First-principles data

| formula | symmetry | case | method | remark | result |
|---|---|---|---|---|---|
| TaRu2 | I41/amd | (001) surface, 12.0 Å film | BEEF-vdW | - | density of states within about 0.2 eV of the Fermi level 0.929 states/eV per atom |
| CaRuCoSi2 | I-4m2 | (100) surface, 6.0 Å film | MS-B86bl | - | density of states within about 0.2 eV of the Fermi level 0.704 states/eV per atom |
| Au2Sn | I4/mmm | (101) surface, 6.8 Å film | SOGGA | - | density of states within about 0.2 eV of the Fermi level 0.356 states/eV per atom |
| orthorhombic TaRh2(010) surface | Cmmm, no. 65 | 6.0-Å-thick slab | MVS | - | density of states within about 0.2 eV of the Fermi level 0.502 states/eV per atom |
| monoclinic PdAgS4(010) surface | P2/c, no. 13 | 3.9-Å-thick slab | HSE06 | - | density of states within about 0.2 eV of the Fermi level 0.283 states/eV per atom |
| O3-CoO2 | - | 2D sheet, thickness of 2 layers | LDA | - | density of states within about 0.2 eV of the Fermi level 0.863 states/eV per atom; spin polarisation near the Fermi level -48.95 %; largest spin moment on one atom 0.637 μB |
| tetragonal SrCoSi(100) surface | P4/nmm, no. 129 | 7.7-Å-thick slab | mBEEF | - | density of states within about 0.2 eV of the Fermi level 0.857 states/eV per atom |
| Fr2WBr6 | - | slab cut parallel to the (111) plane, about 12 Å thick, orientation given in the ordered crystal's axes, with chlorine in place of the outermost bromine | r2SCAN | - | density of states within about 0.2 eV of the Fermi level 1.524 states/eV per atom |
| cubic PuRh3(111) surface | Pm-3m, no. 221 | 4.5-Å-thick slab | PBEsol | - | density of states within about 0.2 eV of the Fermi level 4.049 states/eV per atom |
| orthorhombic Ca2AlSi(010) surface | Amm2, no. 38 | 19.9-Å-thick slab | LDA | - | density of states within about 0.2 eV of the Fermi level 0.440 states/eV per atom |
| Ag8In2Sn | C2/m | (100) surface, 14.3 Å film | LDA | doubtful | density of states within about 0.2 eV of the Fermi level 0.345 states/eV per atom |
| tetragonal Pd7InGe2(100) surface | I4/mmm, no. 139 | 8.0-Å-thick slab | rev-vdW-DF2 | doubtful | density of states within about 0.2 eV of the Fermi level 0.336 states/eV per atom |